Simulation summary

Formula; Case; Method; Remark; Adsorption energy (negative if bound) [eV]
pyridine adsorbed on α-cristobalite SiO2(101) with 4.9 Si-CH3 per nm²; coverage 0.61 per nm², intact; RPA@PBEsol//r²SCAN+rVV10; not checked against measurements; -0.27